Electrons in TbTaO4 (P2/c) was studied in hybrid DFT (HSE06), where its maximum PF/τ at 300 K equals 11 ×10¹⁰ W/(m K² s), its maximum PF/τ at 600 K equals 24 ×10¹⁰ W/(m K² s) and its maximum PF/τ at 900 K equals 32 ×10¹⁰ W/(m K² s).
Within r²SCAN + spin-orbit coupling, n-type carriers in La₁₁Y₅O₂₄ (lanthanum yttrium oxide) (C2) is found to have a maximum PF/τ at 300 K of 3.2 ×10¹⁰ W/(m K² s), a maximum PF/τ at 600 K of 8.4 ×10¹⁰ W/(m K² s) and a maximum PF/τ at 900 K of 14 ×10¹⁰ W/(m K² s).
P-type carriers in CsCO₂N₅ (C2/c) was studied in r²SCAN + spin-orbit coupling (remark: The holes are so heavy that they may hop rather than move in bands, which the calculation assumes), where its maximum PF/τ at 300 K equals 3.0 ×10¹⁰ W/(m K² s), its maximum PF/τ at 600 K equals 2.5 ×10¹⁰ W/(m K² s) and its maximum PF/τ at 900 K equals 2.5 ×10¹⁰ W/(m K² s).
N-type carriers in SrBiO₃ (strontium bismuth oxide) (C2/m) was studied in HSE06 + spin-orbit coupling, where its largest ratio of power factor to scattering time at 300 K with a thermopower of at least 100 μV/K in magnitude equals 2.9 ×10¹⁰ W/(m K² s), its largest ratio of power factor to scattering time at 600 K with a thermopower of at least 100 μV/K in magnitude equals 13 ×10¹⁰ W/(m K² s) and its largest ratio of power factor to scattering time at 900 K with a thermopower of at least 100 μV/K in magnitude equals 33 ×10¹⁰ W/(m K² s).
Electrons in InSbS4 (P2/m) was studied in HSE06 + spin-orbit coupling, where its maximum PF/τ at 300 K equals 5.7 ×10¹⁰ W/(m K² s), its maximum PF/τ at 600 K equals 16 ×10¹⁰ W/(m K² s) and its maximum PF/τ at 900 K equals 32 ×10¹⁰ W/(m K² s).
N-type carriers in Ca₂GeB₂O₇ (P-42₁m) was studied in r²SCAN + spin-orbit coupling, where its maximum PF/τ at 300 K equals 3.3 ×10¹⁰ W/(m K² s), its maximum PF/τ at 600 K equals 9.1 ×10¹⁰ W/(m K² s) and its maximum PF/τ at 900 K equals 16 ×10¹⁰ W/(m K² s).
Within r²SCAN + spin-orbit coupling, p-type carriers in Ba₂HfTe₂S₂ (I4/mmm) (remark: The undoped crystal's own electrons and holes change the coefficient by 10 μV/K or more up to 10¹⁸ per cm³ at 300 K, up to 10¹⁹ at 600 K and up to 10²⁰ at 900 K, and the second set's often at heavier doping and lower temperature too. Those values, of which some even have their sign reversed, hang on the gap, and on giving electrons and holes the same relaxation time. r2SCAN usually makes a gap too narrow. HSE06 gives these bands a gap of 0.56 eV) is found to have a largest ratio of power factor to scattering time at 300 K with a thermopower of at least 100 μV/K in magnitude of 4.0 ×10¹⁰ W/(m K² s).
N-type carriers in BaGaF₅ (barium gallium fluoride) (P2₁2₁2₁) was studied in HSE06 + spin-orbit coupling, where its maximum PF/τ at 300 K equals 3.1 ×10¹⁰ W/(m K² s), its maximum PF/τ at 600 K equals 8.7 ×10¹⁰ W/(m K² s) and its maximum PF/τ at 900 K equals 15 ×10¹⁰ W/(m K² s).
Within HSE06 + spin-orbit coupling, n-type carriers in GaSbO₄ (gallium antimonate) (Cmmm) is found to have a maximum PF/τ at 300 K of 2.1 ×10¹⁰ W/(m K² s), a maximum PF/τ at 600 K of 5.9 ×10¹⁰ W/(m K² s) and a maximum PF/τ at 900 K of 11 ×10¹⁰ W/(m K² s).
Holes in Y2Se2S (Cmcm) was studied in r²SCAN + spin-orbit coupling (remark: The undoped crystal's own electrons and holes change the coefficient by 10 μV/K or more up to 10¹⁸ per cm³ at 900 K, and the second set's often at heavier doping and lower temperature too. Those values hang on the gap, and on giving electrons and holes the same relaxation time. r2SCAN usually makes a gap too narrow. HSE06 gives these bands a gap of 1.27 eV), where its maximum PF/τ at 300 K equals 3.6 ×10¹⁰ W/(m K² s), its maximum PF/τ at 600 K equals 10 ×10¹⁰ W/(m K² s) and its maximum PF/τ at 900 K equals 18 ×10¹⁰ W/(m K² s).
N-type carriers in PbB₂O₃F₂ (P31m) was studied in r²SCAN + spin-orbit coupling, where its maximum PF/τ at 300 K equals 15 ×10¹⁰ W/(m K² s), its maximum PF/τ at 600 K equals 26 ×10¹⁰ W/(m K² s) and its maximum PF/τ at 900 K equals 27 ×10¹⁰ W/(m K² s).
Within HSE06 + spin-orbit coupling, n-type carriers in CuInZrS₃ (copper indium zirconium sulfide) (Cmcm) is found to have a maximum PF/τ at 300 K of 19 ×10¹⁰ W/(m K² s), a maximum PF/τ at 600 K of 38 ×10¹⁰ W/(m K² s) and a maximum PF/τ at 900 K of 57 ×10¹⁰ W/(m K² s).
N-type carriers in Dy₂O₂S (dysprosium oxysulfide) (P-3m1) was studied in r²SCAN + spin-orbit coupling, where its maximum PF/τ at 300 K equals 6.6 ×10¹⁰ W/(m K² s), its maximum PF/τ at 600 K equals 19 ×10¹⁰ W/(m K² s) and its maximum PF/τ at 900 K equals 37 ×10¹⁰ W/(m K² s).
Electrons in BiInTa2O8 (P-1) was studied in HSE06 + spin-orbit coupling, where its maximum PF/τ at 300 K equals 12 ×10¹⁰ W/(m K² s), its maximum PF/τ at 600 K equals 12 ×10¹⁰ W/(m K² s) and its maximum PF/τ at 900 K equals 12 ×10¹⁰ W/(m K² s).
Within HSE06 + spin-orbit coupling, electrons in Sr4SnO6 (R-3c) is found to have a maximum PF/τ at 300 K of 2.5 ×10¹⁰ W/(m K² s), a maximum PF/τ at 600 K of 6.8 ×10¹⁰ W/(m K² s) and a maximum PF/τ at 900 K of 12 ×10¹⁰ W/(m K² s).
N-type carriers in AgCuS (silver copper sulfide) (Pnma) was studied in r²SCAN + spin-orbit coupling (remark: The undoped crystal's own electrons and holes change the coefficient by 10 μV/K or more up to 10¹⁸ per cm³ at 600 K and up to 10¹⁹ at 900 K, and the second set's often at heavier doping and lower temperature too. Those values hang on the gap, and on giving electrons and holes the same relaxation time. r2SCAN usually makes a gap too narrow. HSE06 gives these bands a gap of 1.23 eV), where its maximum PF/τ at 300 K equals 26 ×10¹⁰ W/(m K² s), its maximum PF/τ at 600 K equals 61 ×10¹⁰ W/(m K² s) and its maximum PF/τ at 900 K equals 87 ×10¹⁰ W/(m K² s).
Within hybrid DFT (HSE06), p-type carriers in Tm₂CdGe₂ (thulium cadmium germanide) (P4/mbm) is found to have a maximum PF/τ at 300 K of 0.017 ×10¹⁰ W/(m K² s), a maximum PF/τ at 600 K of 0.21 ×10¹⁰ W/(m K² s) and a maximum PF/τ at 900 K of 1.1 ×10¹⁰ W/(m K² s).
N-type carriers in BaTeS₂ (Imm2) was studied in HSE06 + spin-orbit coupling, where its largest ratio of power factor to scattering time at 300 K with a thermopower of at least 100 μV/K in magnitude equals 6.8 ×10¹⁰ W/(m K² s).
Within HSE06 + spin-orbit coupling, n-type carriers in ordered CaHf₀.₅Zr₀.₅O₃ (P2₁/c) is found to have a largest ratio of power factor to scattering time at 300 K with a thermopower of at least 100 μV/K in magnitude of 6.1 ×10¹⁰ W/(m K² s).
Within HSE06 + spin-orbit coupling, holes in MgCrO4 (Cmcm) is found to have a largest ratio of power factor to scattering time at 300 K with a thermopower of at least 100 μV/K in magnitude of 11 ×10¹⁰ W/(m K² s).
Within r²SCAN + spin-orbit coupling, p-type carriers in LaCuW₂O₈ (lanthanum copper tungsten oxide) (P-1) (remark: The undoped crystal's own electrons and holes change the coefficient by 10 μV/K or more up to 10¹⁸ per cm³ at 900 K, and the second set's often at heavier doping and lower temperature too. Those values hang on the gap, and on giving electrons and holes the same relaxation time. r2SCAN usually makes a gap too narrow. HSE06 gives these bands a gap of 2.64 eV) is found to have a maximum PF/τ at 300 K of 7.2 ×10¹⁰ W/(m K² s), a maximum PF/τ at 600 K of 7.9 ×10¹⁰ W/(m K² s) and a maximum PF/τ at 900 K of 7.1 ×10¹⁰ W/(m K² s).
Within r²SCAN + spin-orbit coupling, electrons in ZrSe2 (P63mc) (remark: The undoped crystal's own electrons and holes change the coefficient by 10 μV/K or more up to 10¹⁸ per cm³ at 600 K and up to 10¹⁹ at 900 K, and the second set's often at heavier doping and lower temperature too. Those values hang on the gap, and on giving electrons and holes the same relaxation time. r2SCAN usually makes a gap too narrow. HSE06 gives these bands a gap of 0.92 eV) is found to have a maximum PF/τ at 300 K of 43 ×10¹⁰ W/(m K² s), a maximum PF/τ at 600 K of 81 ×10¹⁰ W/(m K² s) and a maximum PF/τ at 900 K of 120 ×10¹⁰ W/(m K² s).
Within HSE06 + spin-orbit coupling, electrons in KNO3 phase IV (Pnma) (remark: The electrons are so heavy that they may hop rather than move in bands, which the calculation assumes) is found to have a maximum PF/τ at 300 K of 13 ×10¹⁰ W/(m K² s), a maximum PF/τ at 600 K of 17 ×10¹⁰ W/(m K² s) and a maximum PF/τ at 900 K of 16 ×10¹⁰ W/(m K² s).
Within r²SCAN + spin-orbit coupling, n-type carriers in Bi₄Ti₃O₁₂ (bismuth titanate) (Pc) is found to have a maximum PF/τ at 300 K of 3.5 ×10¹⁰ W/(m K² s), a maximum PF/τ at 600 K of 10 ×10¹⁰ W/(m K² s) and a maximum PF/τ at 900 K of 16 ×10¹⁰ W/(m K² s).